When substitutional nitrogen on the oxygen site (N_O) in periclase (magnesium monoxide) (q = -1, n_def = 1 × 10²⁰ cm⁻³, no scattering by free carriers) is calculated with r2SCAN + T-matrix and Boltzmann transport (remark: this method missed its lab check on dopants that give free carriers; the defect's scattering is probably a little low), the average inverse phonon lifetime due to defects at 2 THz is 0.0067 ns⁻¹, the average inverse phonon lifetime due to defects at 3 THz is 0.10 ns⁻¹, the average inverse phonon lifetime due to defects at 4 THz is 0.54 ns⁻¹, the average inverse phonon lifetime due to defects at 6 THz is 4.9 ns⁻¹, the average inverse phonon lifetime due to defects at 8 THz is 31 ns⁻¹ and the average inverse phonon lifetime due to defects at 12 THz is 61 ns⁻¹.